Calculated properties

compound, case, functional, remark, "log10 of the net rate per site in s⁻¹, ignoring competing reactions (150 °C)", "log10 of the net rate per site in s⁻¹, ignoring competing reactions (250 °C)", "log10 of the net rate per site in s⁻¹, ignoring competing reactions (350 °C)"
amorphous HfO2 with 6.7 OH per nm², "reaction O-[C2H6ClSi]* + HfCl4 → O-HfCl3* + [C2H6ClSi]Cl at a full inhibitor layer of dichlorodimethylsilane (bound by SiMe2Cl2 + H* → SiC2H6Cl* + HCl; 3.3 per nm²), 1.19 nm² cell, gas at 10 Pa", transition-state theory on HSE06-D3(BJ)//r2SCAN+rVV10, "not checked against measurements; from a constrained structure, not a true saddle; one patch of a glass that a learned potential made; with estimated vibrations", -20.5, -16.8, -14.3